DFT-r2SCAN gives Sc$_2$MgIr$_2$ (Immm, No. 71) a plasma frequency of 3.89 eV, an rms electron group velocity at E$_F$ of 4.55 ×10⁵ m/s, a λ × ρ$_0$ of 15.6 ×10⁻¹⁶ Ω m², a minimum plasma frequency of 3.39 eV, a ħω_p (max) of 4.63 eV and a ρλ product along the best axis of 11.2 ×10⁻¹⁶ Ω m².